Within MACE-MPA-0 (machine-learned potential), Na3Ag3O2I2 (P-4m2) (-2% biaxial strain in the (001) plane) is found to have a V/N of 20.2 Å³ per atom.
ordered Sc0.5Al0.25In0.25N (Pmm2) ((001) biaxial strain, ε = -0.8%) was studied in SevenNet-l3i5 (machine-learned potential), where its V/N equals 11.2 Å³ per atom.